Al3GeP2 (I-4m2), (103) surface by DFT (r2SCAN) => surface energy γ 1.06 J m⁻²
ordered Hg0.25Cd0.75S (P-43m, No. 215) by r²SCAN+rVV10 => mass density 5.49 g cm⁻³, formation energy ΔE_cp relative to the most competing phases 15 meV per atom, E_coh 2.76 eV/atom
ScMoO3 (R3c) by r²SCAN+U => calculated minimum direct band gap 3.42 eV, calculated SOC-corrected band gap 3.28 eV
K3TaNb2O9 (Cmm2, No. 35) by DFT (r2SCAN) => mass density 5.40 g cm⁻³, formation energy ΔE_cp relative to the most competing phases 3 meV per atom, E_coh 6.09 eV/atom
La5Ni2Si3 (P21/m, No. 11) by DFT (r2SCAN) => formation energy per atom -0.66 eV/atom
Tl4RhNb3O14 (R-3m) by DFT (r2SCAN) => B_0 157 GPa
Sc13Ru7IrPt6Si (P1, No. 1), (103) face by DFT (r2SCAN) => surface energy γ 1.91 J m⁻²
RaSc2Os (P4/nmm, No. 129) by DFT (r2SCAN) => mass density 6.23 g cm⁻³, E_coh 4.71 eV/atom